Calculated properties

Formula, Case, Theory, Remark, Result
amorphous In-Ga oxide (In:Ga = 1:1), "O atom (bonded to 2 In and 2 Ga; 3.54 Å from the defect) at interstitial H (charge -1; as a hydroxyl; nearest metals Ga at 2.4 Å, Ga at 2.6 Å, Ga at 2.6 Å, In at 2.7 Å and In at 3.4 Å)", r2SCAN, "such values missed their lab check; a learned potential made the glass; metals trap two of the electrons, and in HSE06 such forms are almost never as stable as charge +1", ¹⁷O C_Q 1.22 MHz; η (EFG) 0.39
In-Ga-O in the amorphous phase (In:Ga at. ratio 1:5), "O atom (bonded to 1 In and 2 Ga; 2.94 Å from the defect) at an O vacancy (charge 0; the missing O was bonded to 3 Ga; nearest metals Ga at 1.5 Å, Ga at 1.6 Å, Ga at 2.3 Å, In at 3.5 Å and Ga at 3.7 Å)", LAK on r2SCAN geometries, "such values missed their lab check; a learned potential made the glass; the sign means little, as η is near 1", ¹⁷O C_Q 4.79 MHz
In-Zn-O in the amorphous phase (In:Zn at. ratio 1:5), "O atom (bonded to 4 Zn; 2.99 Å from the defect) at interstitial H (charge -1; as H on metal; nearest metals Zn at 1.7 Å, In at 1.9 Å, Zn at 2.7 Å, Zn at 2.8 Å and Zn at 3.0 Å)", HSE06 on r2SCAN geometries, such values missed their lab check; a learned potential made the glass; usually not the lowest form at this charge; includes a lasting rearrangement of the glass, ¹⁷O C_Q 2.76 MHz
amorphous phase of In-Ga-Zn-O with 4:1:1 cation stoichiometry, "O atom (bonded to 2 In and 1 Ga; 3.31 Å from the defect) at an O vacancy (charge +2; the missing O was bonded to 2 In and 1 Ga; nearest metals In at 2.0 Å, Ga at 2.1 Å, In at 2.7 Å, Zn at 3.1 Å and Ga at 3.1 Å)", r2SCAN, such values missed their lab check; a learned potential made the glass, ¹⁷O C_Q 6.00 MHz; η (EFG) 0.25